Simulation summary

crystal, case, theory, remark, result
clean NiSi(010) surface (indexed in Pnma with b as the shortest axis), "surface Ni atom (bonded to 4 Si, and to Cl of the adsorbate; 0.2 Å above the adsorbate-free surface's top heavy atom) beside intact adsorbed AlMeCl2, θ = 0.89 nm⁻²", r2SCAN ΔSCF on r2SCAN+rVV10 geometries, "its lab check passed, but had no case like this; the thin slab distorts; the surface is metastable, as it has a lower form; at best metastable, as a reacted form is lower", Ni 2p3/2 BE shift from the substrate signal -0.85 eV; initial-state contribution to the Ni 2p3/2 core-level shift relative to the substrate peak -0.83 eV; final-state contribution to the Ni 2p3/2 core-level shift relative to the substrate peak -0.02 eV
Bi at a Σ17(530)[001] STGB of bcc Mo, one solute per 0.87 nm² of boundary area, r2SCAN meta-GGA, this method missed its lab check, segregation energy at the preferred site with respect to the substitutional position in bulk Mo (negative = exothermic) -1.43 eV